DFT results

Task: estimate the dielectric-dependent r2SCAN hybrid on r2SCAN geometries result for Au on Ga's site at the Ga core of the 30° Shockley partial in GaAs (F-43m) (Burgers vector 1/6⟨112⟩, line along ⟨110⟩, glide plane (111), core structure: glide set, with its core atoms paired along the line, one defect per 16.0 Å of line) (remark: the same calculation in r2SCAN missed its lab check in Si).
Answer: binding energy to the dislocation (positive = attractive) for a mid-gap Fermi level, charge state 0 at the core and -1 in the bulk 1.11 eV

Q: What does HSE06 on r2SCAN geometries give for Cd substituting for B at the As core of a 30° Shockley partial in BAs (No. 216) (Burgers vector 1/6⟨112⟩, line along ⟨110⟩, glide plane (111), core structure: glide set, with its core atoms paired along the line, one defect per 13.5 Å of line) (remark: the same calculation in r2SCAN missed its lab check in Si; includes the potential of a charged line, which depends on the cell)?
A: The dislocation binding energy for a Fermi level 0.12 eV above the valence band maximum, positive if attractive is 1.67 eV and the dislocation binding energy for a Fermi level 1.16 eV above the valence band maximum, positive if attractive is 1.64 eV.

Task: estimate the r²SCAN result for Cu interstitial at the c-screw threading dislocation of GaN (No. 186) (b = [0001], u = [0001], lowest-energy core of those found, linear defect density 1/(10.4 Å)) (remark: this method missed its lab check in Si).
Answer: dislocation binding energy for a Fermi level 1.02 eV above the valence band maximum, positive if attractive 3.39 eV and dislocation binding energy for a Fermi level 2.25 eV above the valence band maximum, positive if attractive 4.40 eV

Task: estimate the HSE06 on r2SCAN geometries result for Be on Al's site at the threading mixed (a+c) dislocation in AlN (P63mc) (Burgers vector 1/3⟨11-23⟩, line along [0001], glide plane (1-100), lowest core structure found, one defect per 10.0 Å of line) (remark: the same calculation in r2SCAN missed its lab check in Si; may not be converged with the cell's size).
Answer: dislocation binding energy for a Fermi level 1.35 eV above the valence band maximum, positive if attractive 2.36 eV and dislocation binding energy for a Fermi level 4.15 eV above the valence band maximum, positive if attractive 2.08 eV

Task: estimate the HSE06 on r2SCAN geometries result for interstitial F at the perfect screw dislocation in Ge (Fd-3m) (Burgers vector 1/2⟨110⟩, line along ⟨110⟩, core structure: glide set, reconstructed with a double period, one defect per 16.1 Å of line) (remark: the same calculation in r2SCAN missed its lab check in Si; an electronic state is unsure).
Answer: Eb to the dislocation, attraction positive, EF − E_VBM = 48% of Eg, q = +1 at the core and -1 in the bulk 0.82 eV and dislocation binding energy of the defect with charge -1, positive if attractive 0.52 eV

Q: What does r²SCAN give for interstitial C at the Si core of the Lomer edge dislocation in SiC (F-43m) (Burgers vector 1/2⟨110⟩, line along ⟨110⟩, glide plane (001), core structure: 5/7 ring, one defect per 12.3 Å of line) (remark: this method missed its lab check in Si; the crystal between the cell's cores is strongly sheared)?
A: The dislocation binding energy for a Fermi level 0.34 eV above the valence band maximum, positive if attractive is 3.68 eV and the dislocation binding energy for a Fermi level 1.66 eV above the valence band maximum, positive if attractive is 4.37 eV.

Task: estimate the PBEsol result for Re substituting for Ta at a ⟨100⟩ edge dislocation in Ta (No. 229) (b = ⟨100⟩, line direction ⟨011⟩, slip plane (011), defect spacing of 9.3 Å along the line) (remark: the same calculation in r2SCAN missed its lab check).
Answer: binding energy to the dislocation (positive = attractive) 0.32 eV

Q: What does dielectric-dependent r2SCAN hybrid on r2SCAN geometries give for Li_i at the 30° Ga-core Shockley partial in GaP (No. 216) (Burgers vector 1/6⟨112⟩, line along ⟨110⟩, glide plane (111), core structure: glide set, with its core atoms paired along the line, one defect per 15.4 Å of line) (remark: the same calculation in r2SCAN missed its lab check in Si; includes the potential of a charged line, which depends on the cell)?
A: The dislocation binding energy of the defect with charge +1, positive if attractive is 0.78 eV.

Q: What does r²SCAN give for H interstitial at the 90° Shockley partial dislocation in Si (No. 227) (Burgers vector 1/6⟨112⟩, line along ⟨110⟩, glide plane (111), core structure: glide set, with the single-period reconstruction, one defect per 15.4 Å of line) (remark: this method missed its lab check; the clean core has a lower form, which was corrected for)?
A: The dislocation binding energy for a Fermi level 0.08 eV above the valence band maximum, positive if attractive is 0.47 eV and the dislocation binding energy for a Fermi level 0.59 eV above the valence band maximum, positive if attractive is 0.98 eV.

Task: estimate the r2SCAN on PBEsol geometries result for substitutional Ta on the Au site at the 1/2⟨110⟩ 60° dislocation in Au (No. 225) (1/2⟨110⟩(111) slip system, dislocation line along ⟨110⟩, one defect every 8.7 Å along the dislocation) (remark: this method missed its lab check in other metals; only the best place tried, as it's hardly bound or is repelled).
Answer: binding energy to the dislocation (positive = attractive) -0.05 eV

Q: What does r²SCAN give for Fe_Al substitutional defect at a 30° Shockley partial with Al core in AlAs (No. 216) (Burgers vector 1/6⟨112⟩, line along ⟨110⟩, glide plane (111), core structure: glide set, with its core atoms paired along the line, one defect per 16.1 Å of line) (remark: this method missed its lab check in Si; includes the potential of a charged line, which depends on the cell)?
A: The dislocation binding energy for a Fermi level 0.69 eV above the valence band maximum, positive if attractive is 0.79 eV and the dislocation binding energy for a Fermi level 1.4 eV above the valence band maximum, positive if attractive is 0.10 eV.

Task: estimate the dielectric-dependent r2SCAN hybrid on r2SCAN geometries result for B substituting for Ga at the Sb core of a 90° Shockley partial in GaSb (No. 216) (Burgers vector 1/6⟨112⟩, line along ⟨110⟩, glide plane (111), core structure: glide set, with the double-period reconstruction, one defect per 17.3 Å of line) (remark: the same calculation in r2SCAN missed its lab check in Si; an electronic state is unsure).
Answer: dislocation binding energy of the defect with charge 0, positive if attractive 0.35 eV